{"formula": "EuAg2Ga2", "sg": "I4/mmm", "xc": "PET-OMat-S (machine-learned potential)", "remark": "without LO-TO splitting", "maximum zone-center phonon frequency (no LO-TO splitting) [1/cm]": 192}
{"formula": "tetragonal ordered Sn0.5Ge0.25Si0.25O2", "sg": "I-4, no. 82", "xc": "SevenNet-0 (machine-learned potential)", "remark": "without LO-TO splitting", "maximum zone-center phonon frequency (no LO-TO splitting) [1/cm]": 810}